{"compound": "CMn3V3", "space_group": "Fd-3m, No. 227", "method": "DFT (PBE)", "cell volume per atom [Å³ per atom]": 11.3}
{"compound": "CdMgTe4Zn2", "space_group": "Pm, No. 6", "system": "(001) in-plane biaxial strain of -2.25%, no out-of-plane cell relaxation", "method": "DFT (PBE)", "⟨dNN⟩ [Å]": 2.678, "minimum distance from Zn to its nearest neighbors [Å]": 2.644, "maximum distance from Zn to its first-shell neighbors [Å]": 2.656}
{"compound": "SrZn2Ge2", "space_group": "I4/mmm", "method": "DFT (PBEsol)", "ΔHf [eV/atom]": -0.39}
{"compound": "Li4Br3Cl", "space_group": "Pm-3m", "method": "r2SCAN meta-GGA", "directionally averaged hole effective mass (harmonic mean) [m_e]": 0.979}